Computed values

According to r2SCAN+rVV10, Hf0.75Zr0.25O2:Ca (Pca2₁, 6.25% cation-site substitution, 3.12% of O sites vacant for charge balance) (unstressed, disorder represented by a single Hf23Zr7Ca2O62 quasirandom cell) (remark: not checked against measurements) has a Hill bulk modulus of 212 GPa and a Hill shear modulus of 103 GPa.
At the r2SCAN+rVV10 level, polar Pca21 ZrO2 containing 12.5 Al atoms per 100 cation sites and 3.12 compensating vacancies per 100 O sites (dopants successively filling adjacent cation sheets normal to [001]) (supercell of Zr28Al4O62, σij = 0 for all components) (remark: not checked against measurements; the polar phase is strongly distorted; uncertain, as one strain is very soft) shows a Hill bulk modulus of 184 GPa and a Hill shear modulus of 75 GPa.
According to r2SCAN+rVV10, the polar Pca2₁ phase of HfO2 with 3.12 cat.% Y and F on 1.56% of anion sites (unstressed, disorder represented by a single Hf31YO63F quasirandom cell) (remark: not checked against measurements) has a Hill bulk modulus of 226 GPa and a Hill shear modulus of 119 GPa.
At the DFT (PBEsol) level, HfO2:N,H in the polar Pca21 orthorhombic phase, 3.12% N and 3.12% H anion-site substitution (supercell of Hf32O60N2H2, σij = 0 for all components) (remark: not checked against measurements) shows a Hill bulk modulus of 221 GPa and a Hill shear modulus of 110 GPa.
At the hybrid DFT (HSE06) level, polar orthorhombic (Pca21) ZrO2 with Pr on 12.5% of the cation sites and compensating vacancies on 3.12% of the O sites (stress-free, one quasi-random Zr28Pr4O62 cell) (remark: not checked against measurements; the polar phase is strongly distorted) shows a Hill bulk modulus of 182 GPa and a Hill shear modulus of 82 GPa.